Simulation summary

Formula & Space group & System & Method & Remark & Result \\
\hline
MgCuMn$_3$O$_8$ & C2/m, no. 12 & - & DFT (PBEsol) & doubtful & lattice constant a 9.605 Å; lattice constant b 5.669 Å; lattice constant c 5.629 Å \\
FeCo$_3$Ga$_4$ & P4/mmm, no. 123 & Si substituting for Ga (next to 4 Co and 4 Fe), 1-in-16 replacement & DFT (PBEsol) & - & lattice constant a 2.837 Å; lattice constant c 11.32 Å; mean distance from the doped site to its 8 nearest neighbours 2.404 Å; change in volume per atom -0.718 % \\
Mg$_6$InAl & P4/mmm, no. 123 & - & r2SCAN meta-GGA & - & lattice constant a 4.411 Å; lattice constant c 8.834 Å \\
La$_2$SnGe$_2$ & P4/mbm, no. 127 & - & r2SCAN meta-GGA & - & lattice constant a 7.679 Å; lattice constant c 4.501 Å \\
NbRuPt2 & P4/mmm & Cu substituting for Pt, 6.25% Cu & r2SCAN meta-GGA & - & lattice constant a 3.854 Å; lattice constant c 4.055 Å; mean distance from the doped site to its 12 nearest neighbours 2.746 Å; change in volume per atom -0.552 % \\
Bi$_2$Al$_4$O$_9$ & Pbam, no. 55 & Cd substituting for Al (6-fold site), 1-in-8 replacement & r2SCAN meta-GGA & - & lattice constant a 7.805 Å; lattice constant b 8.303 Å; lattice constant c 5.813 Å; mean distance from the doped site to its 6 nearest neighbours 2.179 Å; change in volume per atom 5.155 % \\
Nb5Si3 & P63/mcm & Pt substituting for Si, 16.7% Pt & r2SCAN meta-GGA & - & lattice constant a 7.584 Å; lattice constant c 5.239 Å; mean distance from the doped site to its 11 nearest neighbours 2.808 Å; change in volume per atom 1.305 % \\
Sc$_3$Au$_2$Cu & P-3m1, no. 164 & Hf substituting for Sc (next to 4 Au and 4 Cu), 5.56% Hf substitution & r2SCAN meta-GGA & - & lattice constant a 4.723 Å; lattice constant c 11.64 Å; mean distance from the doped site to its 8 nearest neighbours 2.794 Å; change in volume per atom 0.108 % \\
Sb$_2$Se$_2$Te & R3m, no. 160 & Be substituting for Sb (next to 3 Se and 3 Te), 12.5% Be substitution & r²SCAN+rVV10 & - & lattice constant a 4.061 Å; lattice constant c 29.61 Å; mean distance from the doped site to its 6 nearest neighbours 3.112 Å; change in volume per atom -2.740 % \\
Cd$_3$Zn$_3$SeTe$_5$ & P3m1, no. 156 & - & r2SCAN meta-GGA & - & lattice constant a 4.413 Å; lattice constant c 21.96 Å \\
BeHg$_6$Te$_7$ & R3, no. 146 & - & DFT (PBEsol) & - & lattice constant a 11.91 Å; lattice constant c 11.03 Å \\
Mg3Cd3S2Se4 & P3m1 & Al substituting for Cd (next to 3 S and 1 Se), 1 in 12 & r2SCAN meta-GGA & - & lattice constant a 4.220 Å; lattice constant c 20.45 Å; mean distance from the doped site to its 4 nearest neighbours 2.346 Å; change in volume per atom -0.346 % \\
HfAuAl & P6$_3$/mmc, no. 194 & - & r2SCAN meta-GGA & - & lattice constant a 4.419 Å; lattice constant c 6.328 Å \\
V & Im-3m & Co substituting for V, 12.5% Co & r2SCAN meta-GGA & - & lattice constant a 2.938 Å; mean distance from the doped site to its 8 nearest neighbours 2.544 Å; change in volume per atom -4.348 % \\
AcZnPO & P4/nmm, no. 129 & S substituting for P, 1-in-8 replacement & r2SCAN meta-GGA & - & lattice constant a 4.154 Å; lattice constant c 9.011 Å; mean distance from the doped site to its 4 nearest neighbours 2.603 Å; change in volume per atom -0.049 % \\
Pd$_3$Au$_2$Cu$_3$ & Pmmm, no. 47 & Ni substituting for Pd (site 2 of 3), 1-in-12 replacement & r2SCAN meta-GGA & - & lattice constant a 3.746 Å; lattice constant b 3.914 Å; lattice constant c 7.757 Å; mean distance from the doped site to its 12 nearest neighbours 2.651 Å; change in volume per atom -0.977 % \\
GaAl4P2As3 & R3m & Cd substituting for Ga, 1 in 4 & r2SCAN meta-GGA & - & lattice constant a 3.958 Å; lattice constant c 48.85 Å; mean distance from the doped site to its 4 nearest neighbours 2.570 Å; change in volume per atom 0.946 % \\
Y6PtIn2 & P-62m & Pb substituting for In, 1 in 6 & r2SCAN meta-GGA & - & lattice constant a 8.672 Å; lattice constant c 3.907 Å; mean distance from the doped site to its 9 nearest neighbours 3.317 Å; change in volume per atom 0.103 % \\
WMo4Ge10 & Fmmm & Bi substituting for Ge (next to 5 Ge, 2 Mo and 3 W), 1 in 30 & r2SCAN meta-GGA & - & lattice constant a 4.719 Å; lattice constant b 8.263 Å; lattice constant c 23.57 Å; mean distance from the doped site to its 10 nearest neighbours 2.820 Å; change in volume per atom 1.859 % \\
CdO & - & (110) film, about 11 Å thick & DFT (PBEsol) & - & lattice constant a 4.695 Å; lattice constant b 10.76 Å; mean distance to the nearest neighbour 2.197 Å; height between the outermost atoms 8.602 Å \\
RuIrCu$_2$Al$_8$ & P422, no. 89 & Zn substituting for Cu (next to 8 Al and 2 Ru), 1-in-8 replacement & r2SCAN meta-GGA & - & lattice constant a 5.989 Å; lattice constant c 5.062 Å; mean distance from the doped site to its 10 nearest neighbours 2.583 Å; change in volume per atom 0.174 % \\
Ba4Ta2O9 & P63/m & Ru substituting for Ta, 1 in 4 & r2SCAN meta-GGA & - & lattice constant a 6.059 Å; lattice constant c 16.54 Å; mean distance from the doped site to its 3 nearest neighbours 1.878 Å; change in volume per atom -1.135 % \\
BaSrMg$_2$Si$_2$ & P4mm, no. 99 & Sb substituting for Si (site 2 of 2), 1-in-16 replacement & r2SCAN meta-GGA & - & lattice constant a 4.615 Å; lattice constant c 7.699 Å; mean distance from the doped site to its 4 nearest neighbours 2.978 Å; change in volume per atom 0.722 % \\
Ba$_5$Sb$_4$ & P2$_1$/c, no. 14 & S substituting for Sb (7-fold site), 1-in-16 replacement & r2SCAN meta-GGA & - & lattice constant a 9.975 Å; lattice constant b 9.125 Å; lattice constant c 9.088 Å; mean distance from the doped site to its 7 nearest neighbours 3.428 Å; change in volume per atom -1.712 % \\